Simulation summary

Compound	Space group	Case	Method	Wavenumber below which vibrational modes carry 50% of the heat current [1/cm]	Wavenumber below which vibrational modes carry 90% of the heat current [1/cm]
Cu2MgSSe3Si	Cm, monoclinic	300 K	DFT (r2SCAN)	31	68